Simulation summary

Within r2SCAN, a neutral In vacancy (10-fold site) in Zr2In9 (P-3) (33-atom cell, In-rich) is found to have a defect formation energy of 0.2 eV.
Within PBEsol, neutral antisite Se on the S sublattice (site 3 of 7) in Cd7HgS7Se (R3m) (48-atom cell, from the pure elements) is found to have a defect formation energy of 0.2 eV.
Neutral antisite Se on the Sb sublattice (site 2 of 3) in ScSb3Se6 (P1) (30-atom cell, from the pure elements) was studied in LDA (remark: doubtful: it includes the strain energy of another functional's geometry), where its defect formation energy equals 1.7 eV.
A neutral In vacancy defect (site 1 of 3) in Sc2RhIn8 (P4/mmm) (33-atom cell, from the pure elements) was studied in r2SCAN (remark: doubtful: it includes the strain energy of another functional's geometry), where its defect formation energy equals 0.5 eV.
Within MACE-MPA-0 (machine-learned potential), a neutral Co-on-Al antisite (site 3 of 3) in Co4PtAl5 (P4/mmm) (40-atom cell, from the pure elements) is found to have a defect formation energy of 1.7 eV.
A neutral Sc vacancy defect (next to 2 Ge, 3 Se and 1 Te) in Sc4GeTeSe2 (P2/m) (32-atom cell, from the pure elements) was studied in PBEsol, where its defect formation energy equals 2.5 eV.
Within LDA, neutral antisite Ga on the Al sublattice (site 1 of 2) in GaAl5P6 (P31m) (36-atom cell, from the pure elements) (remark: doubtful: it includes the strain energy of another functional's geometry) is found to have a defect formation energy of 0.5 eV.
Within PBEsol, a neutral Ra vacancy defect in Li2RaSiS4 (I-42m) (32-atom cell, from the pure elements) (remark: doubtful) is found to have a defect formation energy of 7.3 eV.
Within r²SCAN+D3(BJ)-ATM+SOC, a neutral As-on-N antisite in In4NP2As (Pm) (32-atom cell, from the pure elements) (remark: doubtful: it includes the strain energy of another functional's geometry) is found to have a defect formation energy of -1.8 eV.
Within r²SCAN+SOC, a neutral C vacancy defect (next to 3 Nb and 3 V) in Nb3V2C2N3 (P3m1) (40-atom cell, from the pure elements) (remark: doubtful: it includes the strain energy of another functional's geometry) is found to have a defect formation energy of 1.4 eV.
Within r2SCAN, a neutral O vacancy defect (site 3 of 3) in AgInSe2O8 (C2/m) (36-atom cell, from the pure elements) is found to have a defect formation energy of 1.4 eV.
A neutral Si interstitial in La2RhSi3 (P6/mmm) (24-atom cell, from the pure elements) was studied in HSE06 (remark: doubtful: it includes the strain energy of another functional's geometry), where its defect formation energy equals 1.6 eV.
Within r2SCAN, a neutral Ga vacancy defect (site 1 of 2) in InGa4AlSb6 (P2) (24-atom cell, from the pure elements) (remark: doubtful: the k-mesh, or the interpolation on it, may be too coarse) is found to have a defect formation energy of 2.3 eV.
Neutral interstitial Cd in Cd3Zn2S5 (Imm2) (30-atom cell, from the pure elements) was studied in PET-MAD-S 1.6 (machine-learned potential), where its defect formation energy equals 3.4 eV.
A neutral interstitial N atom in LaRh2PtB (P4/mmm) (30-atom cell, from the pure elements) was studied in optB88-vdW (remark: doubtful: it includes the strain energy of another functional's geometry), where its defect formation energy equals 1.3 eV.
Neutral interstitial Ga in InGa2PAs2 (P3m1) (36-atom cell, from the pure elements) was studied in SCAN+rVV10 (remark: doubtful: it includes the strain energy of another functional's geometry), where its defect formation energy equals 2.4 eV.